r2SCAN predicts that VSiO3 (space group C2/c) has a volume of 10.4 Å³/atom.

r2SCAN+rVV10 predicts that InPd2Sr (space group P63/mmc) has a bulk modulus of 51 GPa.

PBEsol predicts that YSiO (space group P4/nmm) has a calculated band gap of 0.00 eV.

r2SCAN+rVV10 gives In3CuSe5 (space group P1) a volume of 26.7 Å³/atom.